compound, space group, system, theory, remark, result, experiment
trigonal Zn2Mg4Se5Te, No. 156, -, BEEF-vdW, -, mean atomic volume 27.3 A^3/atom, -
2H-gallium phosphide, -, under 6 GPa, r2SCAN meta-GGA, -, conduction-band effective mass 0.31 m_0, GaP (F-43m) at ambient pressure: electron mass 0.254 m_e
Mg2Ni10As3P, C2, -1.5% biaxial strain in the (010) plane, r2SCAN meta-GGA, -, D(E) averaged from about 0.4 eV below to about 0.4 eV above E_F 0.587 states/eV per atom; energy relative to the unstrained structure 3.942 meV atom⁻¹; average of the two in-plane principal stresses (tension taken as positive) -3.039 GPa, -
cubic SnPt4U, No. 216, -, MACE-MPA-0 (machine-learned potential), -, min. optical phonon freq. at Γ (imag. as negative) -38.96 cm⁻¹, -
tetragonal In3Cu12Fe, No. 123, -, HSE12s, -, calculated band gap E_g 0.00 eV, -
tetragonal CoLaSb, No. 109, in the LaCoAs lattice, r2SCAN meta-GGA, -, D(E) averaged from about 0.2 eV below to about 0.2 eV above E_F 0.930 states/eV per atom; elastic stiffness constant C11 193.5 GPa; elastic stiffness constant C12 136.8 GPa; elastic stiffness constant C13 164.1 GPa; elastic stiffness constant C33 219.5 GPa; elastic stiffness constant C44 -22.50 GPa, -
orthorhombic In4BPAs4, No. 44, -, PET-MAD-S 1.6 (machine-learned potential), -, min. optical phonon freq. at Γ (imag. as negative) 19.94 cm⁻¹, -
cubic ordered Hg0.75Zn0.25S, No. 215, "ordered, space group P-42m", Stillinger-Weber (force field), -, ΔE vs. P-43m order 0.000 meV atom⁻¹, -
trigonal PtNbSTe3, No. 156, -, LDA (VWN), -, D(E) averaged from about 0.2 eV below to about 0.2 eV above E_F 0.755 states/eV per atom, -
Hf2TaW6, C2/m, on the lattice of Ti2TaW6, HSE06 hybrid DFT, -, D(E) averaged from about 0.2 eV below to about 0.2 eV above E_F 0.573 states/eV per atom, -
orthorhombic NbKS3, No. 38, under uniaxial strain of -1.2% in the [001] direction, PET-OMAD-S (machine-learned potential), -, mean atomic volume 22.9 A^3/atom, -
MgTiF6, P-31c, -1.5% uniaxial strain along [0001], r2SCAN meta-GGA, -, mean atomic volume 12.0 A^3/atom, -
CoPt6Mn5, Cmmm, -, DFT (PBEsol), -, magnetic moment per atom 1.81 μB/atom, -
Co3Zn, R-3m, -, DFT (PBEsol), -, heat of formation 0.03 eV atom⁻¹, -
orthorhombic Ga2In2YAs5, No. 71, -, MACE-MPA-0 (machine-learned potential), -, mean atomic volume 22.2 A^3/atom, -
TaW3Se8, P-6m2, -, HSEsol, -, calculated band gap E_g 0.00 eV, -
Ni3Au, Pm-3m, -, DFT (PBEsol), -, Θ_D (elastic) 363.1 K, -
orthorhombic Co3Ir, No. 44, ε_biax = +1.6% in the (001) plane, r2SCAN meta-GGA, -, magnetic moment per atom 1.48 μB/atom, -
monoclinic silicon tetrafluoride, No. 15, -, rVV10, doubtful, m_h* (harmonic average over directions) 7.024 m_0, -
CoRu, P-3m1, -, PBEsol+DMFT, -, maximum long-time d-shell magnetic moment in the paramagnetic phase 1.041 Bohr magnetons; max. d-shell μ_inst 1.697 Bohr magnetons; m*/m_band 2.363, -
cubic perovskite CuLaO3, -, -, SevenNet-0 (machine-learned potential), -, heat of formation -2.02 eV atom⁻¹, -
orthorhombic CuMnY2Si4, No. 38, -, MS-B86bl, doubtful: it includes the strain energy of another functional's geometry, heat of formation -0.51 eV atom⁻¹, -
orthorhombic AuNb, No. 62, -, HSE06 hybrid DFT, -, D(E) averaged from about 0.4 eV below to about 0.4 eV above E_F 0.588 states/eV per atom, -
trigonal Sn3TaS2Se6, No. 156, under 4.5 GPa, rev-vdW-DF2, -, mean atomic volume 22.1 A^3/atom, -
orthorhombic TaAuLi2Se2S2, No. 42, in the Li2AgTaSe2S2 lattice, HSE06 hybrid DFT, -, calculated E_g^dir 1.835 eV; m_h* (harmonic average over directions) 0.942 m_0, -
rhombohedral Be2BO3H, No. 167, "under biaxial strain of +3% in the (0001) plane, other dimensions fixed", PET-OMat-S+D3(BJ) (machine-learned potential), -, energy relative to the unstrained structure 23.10 meV atom⁻¹; average of the two in-plane principal stresses (tension taken as positive) 11.98 GPa, -
trigonal GeBi2Sb2Se7, No. 164, -, r2SCAN+rVV10, -, conduction-band effective mass 0.17 m_0, -
rhombohedral CuKF6, No. 148, -, DFT-LDA, doubtful, conduction-band effective mass 4.38 m_0, -
NiSi2, Fm-3m, -, GFN1-xTB (tight binding), without LO-TO splitting, highest phonon wavenumber at q = 0 (without LO–TO splitting) 188 cm⁻¹, -
trigonal BeCdPb2S4, No. 156, -, r2SCANh, -, calculated band gap E_g 1.42 eV, -
hexagonal SnY2C, No. 194, -, MS0, -, mean atomic volume 22.4 A^3/atom, -
rhombohedral In8Pt6Si, No. 148, -, PBEsol+SOC, -, D(E) averaged from about 0.4 eV below to about 0.4 eV above E_F 0.260 states/eV per atom, -